First-principles data

crystal; case; functional; remark; result
amorphous oxide of In and Zn in the atomic ratio 2:1; "O atom (bonded to 2 In and 2 Zn; 3.09 Å from the defect) at interstitial H (charge -1; as a hydroxyl; nearest metals In at 2.4 Å, In at 2.5 Å, Zn at 2.6 Å, In at 2.7 Å and In at 2.8 Å)"; r²SCAN; "such values missed their lab check; a learned potential made the glass; it may ionize in a larger cell; metals trap two of the electrons, and in HSE06 such forms are almost never as stable as charge +1; includes a lasting rearrangement of the glass"; "NQCC C_Q for ¹⁷O -3.30 MHz; asymmetry parameter of the nuclear quadrupole interaction 0.68"
amorphous indium gallium zinc oxide with an atomic ratio of In:Ga:Zn = 2:3:1; "O atom (bonded to 1 In, 2 Ga and 1 Zn; 3.69 Å from the defect) at an O vacancy holding two H (charge +2; as one H on metal and a hydroxyl; the missing O was bonded to 2 In and 1 Ga; nearest metals Ga at 1.8 Å, In at 2.1 Å, In at 2.5 Å, Ga at 2.9 Å and Zn at 3.1 Å)"; HSE06 on r2SCAN geometries; "such values missed their lab check; a learned potential made the glass"; NQCC C_Q for ¹⁷O -1.35 MHz
amorphous oxide of Ga and Zn in the atomic ratio 2:1; O atom (bonded to 3 Ga at 1.84 to 1.93 Å), pristine, quenched model 8; r²SCAN; "such values missed their lab check; a learned potential made the glass"; "NQCC C_Q for ¹⁷O 5.12 MHz; asymmetry parameter of the nuclear quadrupole interaction 0.60"
amorphous oxide of Ga and Zn in the atomic ratio 1:1; O atom (bonded to 2 Ga and 1 Zn at 1.85 to 2.00 Å), pristine, quenched model 8; HSE06 on r2SCAN geometries; "such values missed their lab check; a learned potential made the glass"; NQCC C_Q for ¹⁷O 5.51 MHz
amorphous oxide of In and Ga in the atomic ratio 1:1; "O atom (bonded to 1 In and 3 Ga; 3.84 Å from the defect) at an O vacancy (charge +2; the missing O was bonded to 4 In; nearest metals In at 2.1 Å, In at 2.2 Å, In at 2.2 Å, In at 2.2 Å and Ga at 3.4 Å)"; LAK on r2SCAN geometries; "such values missed their lab check; a learned potential made the glass"; NQCC C_Q for ¹⁷O -2.33 MHz
amorphous In-Ga-Zn oxide (In:Ga:Zn = 2:1:1); "O atom (bonded to 2 In and 2 Zn; 2.81 Å from the defect) at interstitial H (charge +1; as a hydroxyl; nearest metals Zn at 2.5 Å, In at 2.6 Å, Zn at 2.7 Å, Ga at 2.9 Å and Zn at 2.9 Å)"; HSE06 on r2SCAN geometries; "such values missed their lab check; a learned potential made the glass; includes a lasting rearrangement of the glass"; NQCC C_Q for ¹⁷O 3.05 MHz
amorphous oxide of In and Zn in the atomic ratio 1:3; O atom (bonded to 1 In and 3 Zn at 1.94 to 2.15 Å), pristine, quenched model 7; HSE06 on r2SCAN geometries; "such values missed their lab check; a learned potential made the glass"; NQCC C_Q for ¹⁷O -1.70 MHz
amorphous indium gallium zinc oxide with an atomic ratio of In:Ga:Zn = 1:1:2; "O atom (bonded to 2 In and 2 Zn; 3.30 Å from the defect) at an O vacancy holding one H (charge +1; as H on metal; the missing O was bonded to 1 In, 1 Ga and 2 Zn; nearest metals Ga at 1.8 Å, Zn at 2.2 Å, In at 2.5 Å, Zn at 2.9 Å and Ga at 3.2 Å)"; LAK on r2SCAN geometries; "such values missed their lab check; a learned potential made the glass"; NQCC C_Q for ¹⁷O -4.47 MHz
amorphous indium gallium zinc oxide with an atomic ratio of In:Ga:Zn = 1:3:2; O atom (bonded to 2 In, 1 Ga and 1 Zn at 1.87 to 2.34 Å), pristine, quenched model 6; HSE06 on r2SCAN geometries; "such values missed their lab check; a learned potential made the glass; the sign means little, as η is near 1"; NQCC C_Q for ¹⁷O 2.46 MHz
amorphous In-Ga-Zn oxide (In:Ga:Zn = 2:1:3); "O atom (bonded to 1 In and 2 Zn; to 1 In and 3 Zn without the defect; 2.70 Å from the defect) at interstitial H (charge -1; as H on metal; nearest metals Zn at 1.6 Å, Zn at 1.7 Å, Zn at 2.8 Å, Zn at 2.8 Å and Ga at 3.0 Å)"; r²SCAN; "such values missed their lab check; a learned potential made the glass; usually not the lowest form at this charge"; "NQCC C_Q for ¹⁷O 3.94 MHz; asymmetry parameter of the nuclear quadrupole interaction 0.22"
amorphous oxide of In and Ga in the atomic ratio 1:2; "O atom (bonded to 1 In and 2 Ga; 3.35 Å from the defect) at an O vacancy (charge +2; the missing O was bonded to 3 Ga; nearest metals Ga at 2.0 Å, Ga at 2.1 Å, Ga at 2.2 Å, In at 3.2 Å and Ga at 3.7 Å)"; LAK on r2SCAN geometries; "such values missed their lab check; a learned potential made the glass; includes a lasting rearrangement of the glass"; NQCC C_Q for ¹⁷O 4.30 MHz
amorphous indium gallium zinc oxide with an atomic ratio of In:Ga:Zn = 1:4:1; "O atom (bonded to 2 Ga and 1 Zn; 3.53 Å from the defect) at an O vacancy holding two H (charge +2; as one H on metal and a hydroxyl; the missing O was bonded to 3 Ga and 1 Zn; nearest metals Ga at 1.8 Å, Ga at 2.0 Å, Ga at 2.4 Å, Zn at 2.7 Å and Ga at 3.5 Å)"; r²SCAN; "such values missed their lab check; a learned potential made the glass"; "NQCC C_Q for ¹⁷O 6.30 MHz; asymmetry parameter of the nuclear quadrupole interaction 0.34"
amorphous oxide of In and Zn in the atomic ratio 1:2; "O atom (bonded to 1 In and 2 Zn; to 1 In and 3 Zn without the defect; 2.98 Å from the defect) at interstitial H (charge -1; as a hydroxyl; nearest metals Zn at 2.5 Å, Zn at 2.7 Å, In at 2.8 Å, Zn at 2.8 Å and In at 3.1 Å)"; LAK on r2SCAN geometries; "such values missed their lab check; a learned potential made the glass; it may ionize in a larger cell; metals trap two of the electrons, and in HSE06 such forms are almost never as stable as charge +1; includes a lasting rearrangement of the glass"; NQCC C_Q for ¹⁷O -1.28 MHz
amorphous indium gallium zinc oxide with an atomic ratio of In:Ga:Zn = 1:1:4; O atom (bonded to 4 Zn at 1.94 to 1.99 Å), pristine, quenched model 6; HSE06 on r2SCAN geometries; "such values missed their lab check; a learned potential made the glass; the sign means little, as η is near 1"; NQCC C_Q for ¹⁷O -2.07 MHz
amorphous oxide of In and Ga in the atomic ratio 3:1; "O atom (bonded to 4 In; 2.70 Å from the defect) at interstitial H (charge -1; as a hydroxyl; nearest metals In at 2.6 Å, In at 2.6 Å, In at 2.9 Å, In at 3.2 Å and In at 3.5 Å)"; LAK on r2SCAN geometries; "such values missed their lab check; a learned potential made the glass; metals trap two of the electrons, and in HSE06 such forms are almost never as stable as charge +1"; NQCC C_Q for ¹⁷O 2.58 MHz
amorphous oxide of Ga and Zn in the atomic ratio 1:5; "O atom (bonded to 1 Ga and 3 Zn; to 3 Zn without the defect; 2.57 Å from the defect) at an O vacancy with one H 2.8 Å away (charge -1; as H on metal; the missing O was bonded to 1 Ga and 2 Zn; the metals nearest to the vacant site are Zn at 1.5 Å, Ga at 1.6 Å, Zn at 1.9 Å, Zn at 3.2 Å and Zn at 3.5 Å)"; r²SCAN; "such values missed their lab check; a learned potential made the glass; metals trap two of the electrons, and in HSE06 such forms are almost never as stable as charge +1; the sign means little, as η is near 1"; "NQCC C_Q for ¹⁷O 2.35 MHz; asymmetry parameter of the nuclear quadrupole interaction 0.93"
amorphous indium gallium zinc oxide with an atomic ratio of In:Ga:Zn = 5:1:3; O atom (bonded to 3 In and 1 Zn at 1.98 to 2.27 Å), pristine, quenched model 6; HSE06 on r2SCAN geometries; "such values missed their lab check; a learned potential made the glass"; NQCC C_Q for ¹⁷O -2.27 MHz
amorphous indium gallium zinc oxide with an atomic ratio of In:Ga:Zn = 3:1:1; "O atom (bonded to 2 In and 2 Zn; 3.03 Å from the defect) at an O vacancy holding one H (charge +1; as H on metal; the missing O was bonded to 2 In and 2 Zn; nearest metals Zn at 1.5 Å, In at 2.2 Å, In at 2.3 Å, Zn at 2.3 Å and Zn at 3.4 Å)"; r²SCAN; "such values missed their lab check; a learned potential made the glass"; "NQCC C_Q for ¹⁷O -2.11 MHz; asymmetry parameter of the nuclear quadrupole interaction 0.32"
amorphous indium gallium zinc oxide with an atomic ratio of In:Ga:Zn = 3:2:1; "O atom (bonded to 4 In; 3.76 Å from the defect) at an O vacancy with two H 2.1 and 4.1 Å away (charge +2; as one H on metal and a hydroxyl; the missing O was bonded to 1 In and 2 Ga; the metals nearest to the vacant site are Ga at 2.4 Å, In at 2.5 Å, Ga at 2.6 Å, In at 3.2 Å and In at 3.3 Å)"; r²SCAN; "such values missed their lab check; a learned potential made the glass"; "NQCC C_Q for ¹⁷O 3.33 MHz; asymmetry parameter of the nuclear quadrupole interaction 0.62"
amorphous indium gallium zinc oxide with an atomic ratio of In:Ga:Zn = 10:1:1; "O atom (bonded to 3 In and 1 Zn; 2.80 Å from the defect) at an O vacancy holding one H (charge -1; as H on metal; the missing O was bonded to 4 In; nearest metals In at 2.0 Å, In at 2.5 Å, In at 2.5 Å, Ga at 2.7 Å and In at 3.2 Å)"; LAK on r2SCAN geometries; "such values missed their lab check; a learned potential made the glass; it may ionize in a larger cell; metals trap two of the electrons, and in HSE06 such forms are almost never as stable as charge +1; includes a lasting rearrangement of the glass"; NQCC C_Q for ¹⁷O -2.77 MHz
amorphous oxide of In and Ga in the atomic ratio 2:1; "O atom (bonded to 2 In and 1 Ga; 2.74 Å from the defect) at an O vacancy with one H 4.4 Å away (charge +1; as H on metal; the missing O was bonded to 1 In and 2 Ga; the metals nearest to the vacant site are Ga at 2.1 Å, Ga at 2.5 Å, In at 2.7 Å, In at 3.1 Å and Ga at 3.2 Å)"; r²SCAN; "such values missed their lab check; a learned potential made the glass"; "NQCC C_Q for ¹⁷O 5.73 MHz; asymmetry parameter of the nuclear quadrupole interaction 0.13"
amorphous Ga2O3; "O atom (bonded to 3 Ga; 2.65 Å from the defect) at an O vacancy (charge +2; the missing O was bonded to 3 Ga; nearest metals Ga at 1.8 Å, Ga at 2.1 Å, Ga at 2.4 Å, Ga at 2.8 Å and Ga at 3.3 Å)"; r²SCAN; "such values missed their lab check; a learned potential made the glass; the structure isn't a minimum in HSE06; includes a lasting rearrangement of the glass"; "NQCC C_Q for ¹⁷O 4.92 MHz; asymmetry parameter of the nuclear quadrupole interaction 0.72"
amorphous oxide of In and Ga in the atomic ratio 1:5; "O atom (bonded to 3 Ga; 3.02 Å from the defect) at an O vacancy (charge 0; the missing O was bonded to 3 Ga; nearest metals Ga at 1.5 Å, Ga at 1.8 Å, Ga at 2.4 Å, Ga at 2.9 Å and In at 3.6 Å)"; r²SCAN; "such values missed their lab check; a learned potential made the glass"; "NQCC C_Q for ¹⁷O 4.84 MHz; asymmetry parameter of the nuclear quadrupole interaction 0.45"
amorphous In-Ga-Zn oxide (In:Ga:Zn = 4:1:1); O atom (bonded to 2 In and 1 Ga at 1.91 to 2.11 Å), defect-free, quenched sample 5; r²SCAN; "such values missed their lab check; a learned potential made the glass"; "NQCC C_Q for ¹⁷O 4.34 MHz; asymmetry parameter of the nuclear quadrupole interaction 0.40"